Calculated properties

When COOH adsorbed on the (111) facet of CoSi2 with Si as the terminating layer is calculated with r2SCAN+rVV10//rev-vdW-DF2 (remark: the same calculation in rev-vdW-DF2 missed its lab check), the formation energy taking H2O(g), CH4(g) and H2(g) as reference states is 1.30 eV.